{"compound": "InGaZnO₄ (amorphous)", "system": "O atom (bonded to 2 In and 2 Zn; 3.91 Å from the defect) at an O vacancy (charge 0; the missing O was bonded to 2 In and 1 Ga; nearest metals In at 1.9 Å, In at 1.9 Å, Ga at 3.0 Å, In at 3.1 Å and Ga at 3.5 Å)", "method": "HSE06 on r2SCAN geometries", "remark": "such values missed their lab check; a learned potential made the glass", "quadrupole coupling C_Q of ¹⁷O [MHz]": 2.20}